Simulation summary

formula & symmetry & case & method & remark & result & experimental value \\
\hline
CuCoP2O7 & P1 & - & r2SCAN+U & - & surface oxygen vacancy formation energy 4.02 eV & - \\
BaSr8Hg7S16 & P-1 & - & HSEsol & - & calculated bandgap energy 2.8 eV & - \\
Ag2GeSe2S & Cmc21 & - & hybrid DFT (HSE06) & - & p-type Fermi surface complexity factor calculated with the HSE06 hybrid functional 1.4; smallest principal hole effective mass (HSE06) 0.56 m_0; HSE06-calculated hole mass m_h along the highest-mass direction 2.22 m_0; minimum vertical separation between the two highest valence bands near the VBM (HSE06) 0.23 eV; assured valence-band Fermi surface complexity factor N_v*K* from HSE06 1.4; assured hole DOS mass m_dh calculated with the HSE06 hybrid functional 1.27 m_0 & - \\
V10Ge3Si3 & Fmm2 & - & DFT (r2SCAN) & - & B_0 155 GPa & - \\
spinel magnesium manganite & I41/amd & - & r2SCAN+U & - & E_form -2.3 eV atom⁻¹ & - \\
Be15RuO16 & Cm & - & DFT (r2SCAN) & - & ρ 3.52 g/cm³; signed distance to the hull of all other phases (positive above) 158 meV atom⁻¹; crystal binding energy relative to isolated atoms 6.09 eV atom⁻¹ & - \\
Ca3NF3 & Pm-3m & - & r2SCAN+rVV10 & - & E_form -3.1 eV atom⁻¹ & - \\
BeIn32As28P4 & R3m & no spin & r2SCAN+rVV10 & - & volume 27 Å^3/atom & - \\
Ga4AlSb5 & R3m & - & G0W0@r2SCAN (with r2SCAN's spin-orbit coupling added) & - & minimum vertical band gap from one-shot GW with spin-orbit coupling 0.70 eV; calculated difference between the direct and fundamental band gaps (G0W0+SOC) 0.00 eV & - \\
Nb2CuSi2 & C2/m & - & DFT (r2SCAN) & - & ρ 7.00 g/cm³; signed distance to the hull of all other phases (positive above) 55 meV atom⁻¹; crystal binding energy relative to isolated atoms 5.74 eV atom⁻¹; density of states at the Fermi energy 0.43 per eV per atom & - \\
YGa11Al4P16 & I-42m & non-spin-polarized & r2SCANh & - & volume 21 Å^3/atom & - \\
In2SiS3 & P-1 & - & G0W0 with spin-orbit coupling & - & calculated bandgap energy 2.4 eV & - \\
LaCr4N4 & I4/m & neutral V_N & r2SCAN+rVV10 & - & ΔM_tot per vacancy 0.80 μB & - \\
scheelite-type sodium bismuth tungstate & I-4 & - & HSE06+D3 & - & volume 13 Å^3/atom & - \\
Y3Pd2 & R-3 & - & r2SCAN+rVV10 & - & E_form -0.7 eV atom⁻¹ & - \\
As2Te2S (0001) & R-3m & - & r2SCAN+rVV10 & - & semilocal electron affinity χ = E_vac − E_C 3.88 eV; ionization potential (semilocal DFT) 4.48 eV & - \\
Sc12Ni6In & Im-3 & - & DFT (r2SCAN) & - & ρ 4.56 g/cm³; signed distance to the hull of all other phases (positive above) 13 meV atom⁻¹; crystal binding energy relative to isolated atoms 4.52 eV atom⁻¹; density of states at the Fermi energy 0.88 per eV per atom & - \\
Li4Sn3Se8 (010) & C2/m & - & DFT (r2SCAN) & - & surface energy σ 0.2 J/m^2 & - \\
GdHfN2 & R-3m & - & DFT (r2SCAN) & - & ρ 11.47 g/cm³; signed distance to the hull of all other phases (positive above) -28 meV atom⁻¹; crystal binding energy relative to isolated atoms 6.89 eV atom⁻¹; density of states at the Fermi energy 0.24 per eV per atom & - \\
FeCoSi (100) & Pnma & - & DFT (r2SCAN) & - & surface energy σ 1.7 J/m^2 & - \\
CeMgCu2 & P63/mmc & - & DFT (r2SCAN) & the magnetic order is undecided & total magnetic moment per atom 0.0 Bohr magnetons per atom & - \\
scheelite-type lithium lutetium fluoride & - & - & DFT (r2SCAN) & - & ρ 6.24 g/cm³; signed distance to the hull of all other phases (positive above) -23 meV atom⁻¹; crystal binding energy relative to isolated atoms 5.58 eV atom⁻¹ & density = 6.15 g/cm³ \\
K3SbS3 & P213 & - & DFT (r2SCAN) & - & ρ 2.60 g/cm³; signed distance to the hull of all other phases (positive above) -108 meV atom⁻¹; crystal binding energy relative to isolated atoms 3.16 eV atom⁻¹ & - \\
Zr7NbO16 & P1 & - & DFT (r2SCAN) & - & volume 11 Å^3/atom & - \\